monoclinic Hf₂S₂Se₆SnZr (space group C2) was studied in SOGGA (remark: doubtful: it includes the strain energy of another functional's geometry), where its Hf₂ZrSnSe₈–Hf₂ZrSnS₈ mixing energy (C2/m endmembers as reference) equals 2.472 meV atom⁻¹.

monoclinic Hf₂S₄Se₄SnZr (space group C2/m) was studied in SOGGA (remark: doubtful: it includes the strain energy of another functional's geometry), where its Hf₂ZrSnSe₈–Hf₂ZrSnS₈ mixing energy (C2/m endmembers as reference) equals 8.199 meV atom⁻¹.